| compound | symmetry | case | method | remark | result |
|---|---|---|---|---|---|
| gaseous HNsBu2 | - | name: di-sec-butylamine | binary-encounter-Bethe (BEB) theory on G0W0 levels//ωB97X-D3(BJ) | this method missed its lab check | total electron-impact ionization cross section at the peak 26.3 Å² |
| adsorbate-free Pd(111) | - | surface Pd atom (bonded to H and 9 Pd; level with the adsorbate-free surface's top heavy atom; one of 3 alike) beside adsorbed atomic H, coverage = 0.95/nm2 | r²SCAN on r²SCAN+rVV10 geometries | - | Bader effective charge of palladium in the ground state 0.01 e; final-state partial charge on Pd from Bader analysis, including the charge of the core hole 0.20 e |
| gaseous MoH2(cyclo[C(CHCH3)CHCHCHCH])(EtCp) | - | - | ωB97X-D3(BJ) | - | permanent dipole moment 1.31 D |
| La on W's site in amorphous WSi2 | - | mean over sites | PBEsol on r²SCAN geometries | not checked against measurements; a learned potential made the glass | energy of substitution with La and W chemical potentials taken from the bulk elements 1.22 eV |
| adsorbate-free Mo(110) | - | band of the umbrella of CH3 bonded to C (mixed with the C-C stretch of CH2 bonded to C and Ru; scissor of CH2 bonded to C and Ru; the lower in wavenumber of 2 such; one mode per cell) at the reacting site after the step Ru(dmbd)(CO)3 → Ru(dmbd)(CO)2* + CO* (dmbd = 2,3-dimethylbutadiene), 1.1 nm² supercell | r²SCAN+rVV10 | the product may have lower forms | proportion of the band due to the named motion 28 % |
| gaseous InMe2(dmp) | - | name: (3-dimethylaminopropyl)dimethylindium (DADI) | G0W0@ωB97X-D3(BJ)//ωB97X-D3(BJ) | not checked against measurements | negative of the energy of occupied level 8 relative to vacuum, counted from the highest, degenerate levels grouped 13.2 eV; negative of the energy of occupied level 9 relative to vacuum, counted from the highest, degenerate levels grouped 13.8 eV; negative of the energy of occupied level 10 relative to vacuum, counted from the highest, degenerate levels grouped 14.6 eV; negative of the energy of occupied level 11 relative to vacuum, counted from the highest, degenerate levels grouped 15.1 eV; negative of the energy of occupied level 12 relative to vacuum, counted from the highest, degenerate levels grouped 16.0 eV; negative of the energy of occupied level 13 relative to vacuum, counted from the highest, degenerate levels grouped 16.9 eV |
| AlN(10-10) with Al-OH and N-H surface groups, one on each top Al and N atom | - | reaction O-H* + WF6 → O-WF5* + HF (first ligand exchange), surface cell area 0.93 nm² | HSE06-D3(BJ)//r²SCAN+rVV10 | r2SCAN+rVV10 missed its lab check on barriers | saddle-point energy relative to the separated reactants -0.98 eV; reverse barrier from the adsorbed products 0.37 eV |
| ordered ZnSe0.25S0.75 | P-43m | substitutional Nb on the Zn site, ordered alloy | DD-RSH-CAM | a charge may not be stable | lowest stable charge state -1 e |
| reaction Hf(NH3)CpCl* → Hf(NH3)(Cp)* + Cl* on Hf/N-terminated HfN(100) | - | - | r²SCAN+rVV10//rev-vdW-DF2 | the same calculation in rev-vdW-DF2 missed its lab check | ETS − EIS, with the adsorbed reactant as initial state 0.48 eV |
| SiH3Cl* → SiH2Cl* + H* step on PtSi(011) with Si termination, axes b < a < c, and 17.7 Pt per nm² preadsorbed | - | 1.58 nm² surface supercell | harmonic transition-state theory on rev-vdW-DF2 | this method missed its lab check on clean surfaces' barriers; the path may rise further; only an estimate, as no saddle converged; further bonds break past the saddle | log10 of the reactive uptake coefficient per gas-surface collision at T = 300 °C 0.0 |
| α-aluminium oxide | R-3c | complex formed by substitutional Ca on the Al site and substitutional Ca on the Al site, charge-state-specific ground-state geometry | r2SCAN | the pair may not be bound; not checked against measurements | V_rel (q = -2, EF = VBM) 25.2 Å^3; V_rel (q = -2, EF = CBM) 9.3 Å^3; biaxial strain coefficient of the formation energy ((001) plane, tensile strain positive) in charge state -2, Fermi energy at the valence-band maximum -964 meV/%; minimum ∂E_form/∂ε over orientations, uniaxial tension along [100] with lateral relaxation, charge state -2, Fermi level at Ev -362 meV/%; max ∂E_form/∂ε for [100] uniaxial stress, tension positive, maximum taken over orientations, charge state q = -2, εF = VBM -321 meV/% |
| RbNbO3 (perovskite) | - | stress-free, space group Amm2, pseudocubic axes a ≤ b ≤ c | PBEsol on r²SCAN+rVV10 geometries | not checked against measurements; the perovskite cell is probably only metastable; one mode may be slightly unstable | mean Born effective charge Z*aa of Rb 1.21 e; mean Born effective charge Z*bb of Rb 1.26 e; Born effective charge along c averaged over all Rb ions 1.26 e; mean Born effective charge Z*aa of Nb 8.64 e; mean Born effective charge Z*bb of Nb 6.68 e; Born effective charge along c averaged over all Nb ions 6.68 e |
| 4H-SiC | P63mc | Ru on Si's site, on the hexagonal site of Si, net spin 0 μB at charge 0 and 1 μB at charge -1 | r2SCAN | such energies were too low in their lab check | vertical excitation energy from the defect level to the CBM, initial charge state -1 0.52 eV; Eem for hole capture at q = -1 (vertical, if radiative) 2.09 eV; vertical photoionisation energy for hole release from charge state 0 2.60 eV |
| the gas-phase dissociation ScH(tBu)2 → ScH(tBu) + tBu | - | - | ωB97M-V//ωB97X-D3(BJ) | not checked against measurements | bond dissociation energy (BDE) at 0 K 2.60 eV |
| TaAs | I41md | free-standing 2.34 nm thick (001) film, 16 atomic layers, unlike faces with the top one Ta-terminated, 300 K, current along the less conductive in-plane <100> axis, by projection on atomic spheres | r2SCAN | a lower magnetic state may have been missed; the relaxation wasn't fully converged; magnetic here, unlike the bulk, perhaps spuriously | relative contribution of atomic layer 1 from the top (tantalum) to the ballistic conductance 22.2 %; relative contribution of atomic layer 2 from the top (arsenic) to the ballistic conductance 2.4 %; relative contribution of atomic layer 3 from the top (tantalum) to the ballistic conductance 13.6 %; relative contribution of atomic layer 4 from the top (arsenic) to the ballistic conductance 1.5 %; relative contribution of atomic layer 5 from the top (tantalum) to the ballistic conductance 10.4 %; relative contribution of atomic layer 6 from the top (arsenic) to the ballistic conductance 1.1 % |
| Ti(OH)3-NHTi(OH)3 + HO2⁻ in water, Ti-N cleavage with the O-O bond of HO2⁻ preserved (cluster model of the oxidized surface of a nitride of Ti) | - | 3 added explicit waters, c(etchant) = 1 mol/L, via initial addition of the new group to the metal | ωB97M-V/C-PCM//B3LYP-D4 | this method missed its lab check; includes the metal's uptake of water; the metal may hold too few waters; forms with a further bridge, which can be much lower, were left out | G(reactant complex) − G(separated reactants) at 25 °C -88.0 kJ mol⁻¹; relative Gibbs energy of TS1 (Ti-O formation, 25 °C, separated reactants taken as zero) -80.6 kJ mol⁻¹; free energy of intermediate 1 (bond not yet cleaved, new ligand other than water bound to the metal) at 25 °C with respect to the separated reactants -79.0 kJ mol⁻¹; ΔG(IM2) relative to isolated reactants (bond unbroken, new metal-bound group other than H₂O, T = 25 °C) -108.3 kJ mol⁻¹; free energy of the H-transfer transition state TS3 relative to the isolated reactants at 25 °C -106.2 kJ mol⁻¹; IM3 free energy (ΔG) measured from the separate reactants at 25 °C with a new group other than water attached to the metal before bond cleavage -127.2 kJ mol⁻¹ |
| Si-substituted cubic BN (F-43m) ([Si] = 5.3×10²¹ cm⁻³, 6.25% of B sites) | - | periodic dopants in the neutral charge state, lattice vectors of the r2SCAN-relaxed undoped host, spin-orbit effects omitted | r2SCAN | the same calculation in HSE06 missed its lab check | electron optical effective mass 0.466 m_e; bare plasma energy 3.96 eV |
| rutile-phase TiO2 containing 3 P and 1 Li in place of Ti atoms per 16 formula units | - | lowest-energy ordering found, stress-free lattice, symmetry P1, ideal rutile axes chosen so that a ≤ b, single domain, mechanically clamped response at 0 K | r²SCAN+rVV10 with PBEsol's Born charges and ε∞ | this method missed its lab check; the rutile cell can't hold a distortion that may lower it; the cell is polar, so this may be a frozen ferroelectric's response; undoped rutile TiO2 comes out much too soft | dielectric constant along c between fields of ±1 MV/cm 50.5; induced polarization P_ind at E = 1 MV/cm (along c, stiffer polarity) 4.36 μC cm⁻²; charged energy density at 1 MV/cm along c, in the less polarisable sense 2.17 J/cm³; P(1 MV/cm) − P(0) along c in the softer sense 4.41 μC cm⁻²; c-axis energy storage density (ESD) at 1 MV/cm for the softer polarity 2.21 J/cm³ |
| breaking of the Si-N bond in a cluster model of SiCN, SiF3-NHCH3, on reaction with HF2⁻ in the aqueous phase | - | 3 extra explicit H2O, [etchant] = 1 M, associative pathway | ωB97M-V/SMD//B3LYP-D4 | this method missed its lab check | E_elec rel. to isolated reactants (TS4, Si-N breaking) -125.9 kJ mol⁻¹; ΔEel(separated reactants → product complex) -190.1 kJ mol⁻¹ |
| amorphous In-Ga-Zn oxide (In:Ga:Zn = 3:2:1) | - | O atom (bonded to 3 In and 1 Ga; 3.22 Å from the defect) at an O vacancy (charge 0; the missing O was bonded to 1 In, 2 Ga and 1 Zn; nearest metals Ga at 1.8 Å, In at 1.8 Å, Zn at 2.5 Å, Ga at 2.5 Å and Ga at 3.5 Å) | LAK on r²SCAN geometries | such values missed their lab check; a learned potential made the glass | C_Q (e²qQ/h) of ¹⁷O 2.19 MHz |
| monolayer MoS2, with one top S in 16 missing | - | reaction AlMe3 → AlMe2* + Me* (dissociative adsorption), 1.40 nm² cell | r²SCAN+rVV10 | the path was followed in a higher electronic state | change in zero-point energy from the separated reactants to the product 0.05 eV |
| adsorbate-free Ir(111) | - | Br atom (bonded to Si) of intact adsorbed SiBr4, coverage = 0.98/nm2 | PBEsol ΔSCF on r²SCAN+rVV10 geometries | its lab check passed, but had no case like this; at best metastable, as a reacted form is lower; a charge-transfer final state, so the main line may lie higher | EB(Br 3d5/2) (EF = 0, calibrated to one experimental line) 68.75 eV |
| amorphous gallium zinc oxide with an atomic Ga:Zn ratio of 1:2 | - | O atom (bonded to 1 Ga and 2 Zn; to 1 Ga and 3 Zn without the defect; 3.60 Å from the defect) at interstitial H (charge -1; as a hydroxyl; nearest metals Zn at 2.2 Å, Zn at 2.4 Å, Zn at 2.5 Å, Zn at 2.6 Å and Zn at 2.7 Å) | HSE06 on r²SCAN geometries | such values missed their lab check; a learned potential made the glass; metals trap two of the electrons, and in HSE06 such forms are almost never as stable as charge +1; includes a lasting rearrangement of the glass | C_Q (e²qQ/h) of ¹⁷O 4.74 MHz |
| hydrolysis of the Ge-Ge bond in GeH2(GeH3)-GeH3 (a cluster model of germanium) in aqueous solution | - | in neat water with 6 additional explicit waters, direct route without adduct formation | ωB97M-V/SMD//B3LYP-D4 | this method missed its lab check; no saddle was found, so a constrained structure stands in for it | electronic energy of the first transition state relative to the separated reactants (Ge-O forms and Ge-Ge breaks) 113.6 kJ/mol |
| gaseous BH(iPr)2 | - | name: diisopropylborane | B2GP-PLYP-D3(BJ)//ωB97X-D3(BJ) | - | IE_v 9.85 eV; adiabatic ionization potential 8.97 eV |
| gas-phase oxidative addition of H2S to Ru(dmbd)(CO)2 to give RuH(dmbd)(SH)(CO)2 | - | dmbd: 2,3-dimethylbutadiene | PW6B95-D3(BJ)//ωB97X-D3(BJ) | the same calculation in ωB97M-V missed its lab check on activation energies | enthalpy of the singlet transition state relative to the separated reactants at 298 K -29.3 kJ mol⁻¹ |
| W(CO)6 on a Ge(100)-(2×1) slab whose dimer atoms each carry one H | - | non-dissociative adsorption, θ = 0.78 nm⁻² | r²SCAN+rVV10 | - | net atoms-in-molecules (Bader) charge on the adsorbate -0.06 e; ΔE_vac on adsorption 0.01 eV |
| TaSi2 | P6222 | P trapped at a vacancy of Ta, P next to 7 Si and 2 Ta | r²SCAN+rVV10 on rescaled r²SCAN geometries | not checked against measurements | interstitial P–vacancy binding energy without zero-point correction (positive = attractive) 2.93 eV; trapping energy of interstitial phosphorus at the vacancy (positive if trapping is favourable, including r2SCAN zero-point energy) 2.96 eV |
| bare Rh(111) substrate | - | ordered monolayer of the phosphonic acid C11H25O4P (R-PO(OH)2 → RPO3H* + ½ H2, R = 11-hydroxyundecyl) | r²SCAN+rVV10 on rev-vdW-DF2 geometries | this kind of calculation missed its lab check | coverage Γ of lowest E per molecule (tested at 3.22, 4.02 and 4.6) 4.02 molecules/nm² |
| CaF2 | Fm-3m | Y on Ca's site next to a vacancy of F, in its lowest form at each charge | HSE06 | not checked against measurements | V_rel (q = +1, EF = VBM) 0.1 Å^3; V_rel (q = +1, EF = CBM) 12.3 Å^3 |
| the gas-phase dissociative ionization e⁻ + Cr(C2H4)(CO)5 → Cr(CO)5⁺ + C2H4 + 2 e⁻ | - | - | r²SCAN-D4//ωB97X-D3(BJ) | not checked against measurements; the double hybrid and the other functionals disagree; a ground state's spin is unsure | thermodynamic threshold (T = 0 K) 9.61 eV |
| AsH3/hydroxylated β-Ga2O3(010) with terminal and bridging OH coverages of 5.8 and 5.8 nm⁻² respectively | - | non-dissociative adsorption, θ = 0.73 nm⁻² | ωB97M-V//r²SCAN+rVV10 | not checked against measurements | adsorption energy (negative if bound) -0.43 eV |